At the r2SCAN+SOC level, a neutral Sb-on-Y antisite in yttrium platinum antimonide (YPtSb) [F-43m] (24-atom cell, from the pure elements) shows a defect formation enthalpy ΔH_f of 3.90 eV.
According to GGA-PBE, a neutral Se-on-W antisite (next to 6 Se) in ordered WS0.5Se1.5 [P3m1] (24-atom cell, from the pure elements) (remark: doubtful: it includes the strain energy of another functional's geometry) has a defect formation enthalpy ΔH_f of 5.28 eV.
According to GGA-PBE, a neutral B vacancy (site 11 of 12) in GaB6As [C2] (32-atom cell, from the pure elements) has a defect formation enthalpy ΔH_f of 1.57 eV.
According to GGA-PBEsol, a neutral Rb vacancy (next to 4 F and 2 H) in Rb3KH2F2 [I4/mmm] (32-atom cell, from the pure elements) has a defect formation enthalpy ΔH_f of 3.20 eV.